crystal	space group	case	theory	remark	surface formation energy [J m-2]	observed
BaNi2As2	C2/m	(001) surface, 7.9 Å film	DFT-PBE	-	0.56	-
(0 1 0)-oriented chalcostibite-type CuSbSe2 surface	-	10.1 Å film	PET-MAD-S 1.6 (machine-learned potential)	-	0.29	-
(0 1 0)-oriented TiTaSiGe surface	No. 8	7.1 Å film	optB86b-vdW	doubtful: it includes the strain energy of another functional's geometry	2.00	-
(10-10)-oriented AgLiCl2 surface	No. 166	5.4 Å film	DFT-PBE	doubtful: it includes the strain energy of another functional's geometry	0.25	-
NaSb	P21/c	(001) surface, 5.5 Å film	SevenNet-0 (machine-learned potential)	-	0.14	-
(11-20)-oriented ferroelectric LiTaO3 surface	No. 161	10.4 Å film	DFT-PBEsol	doubtful: it includes the strain energy of another functional's geometry	1.33	-
(0 1 0)-oriented TaW surface	No. 65	11.5 Å film	PET-OMAD-S (machine-learned potential)	-	2.97	-
Ni2Ga3	P-3m1	(0001) surface, 4.9 Å film	DFT-PBE	-	1.25	-
Ga2Al3P2As3	Imm2	(100) surface, 6.0 Å film	DFT-PBEsol	doubtful: it includes the strain energy of another functional's geometry	0.92	-
(11-20)-oriented CaGaGeH surface	No. 156	8.3 Å film	DFT-PBE	-	0.71	-
(1 1 0)-oriented Au surface	-	17.3 Å film	EAM (force field)	-	0.98	Au (fcc, Fm-3m): mean surface energy 1.4 J/m²
Nb2CN	Imm2	(100) surface, 4.5 Å film	MACE-MPA-0 (machine-learned potential)	-	2.29	-
FeB-type TiSi	Pnma	(001) surface, 14.9 Å film	MACE-MPA-0 (machine-learned potential)	-	2.36	-
TaNbC2	P-6m2	(11-20) surface, 9.2 Å film	DFT (LDA)	-	2.65	-
(0 0 1)-oriented Hf2TaC3 surface	No. 139	6.9 Å film	DFT-PBE	-	1.69	-
(0 1 0)-oriented InAl3As4 surface	No. 8	8.2 Å film	DFT-PBEsol	-	0.71	-